In-Ga-Zn oxide (amorphous, 3:1:2 metal atomic ratio), O atom (bonded to 3 In and 1 Zn; 3.91 Å from the defect) at interstitial H (charge +1; as a hydroxyl; nearest metals In at 2.4 Å, In at 2.4 Å, Ga at 2.4 Å, Zn at 2.6 Å and Zn at 3.2 Å) by LAK on r2SCAN geometries (remark: such values missed their lab check; a learned potential made the glass) → nuclear quadrupole coupling constant C_Q of ¹⁷O -2.01 MHz
non-polar orthorhombic (Pbcn) Hf0.5Zr0.5O2, clamped to the polar phase's (101) plane at +3% biaxial strain, in its own lowest orientation, one quasi-random Hf16Zr16O64 cell by DFT-LDA (remark: not checked against measurements) → calculated band gap 4.69 eV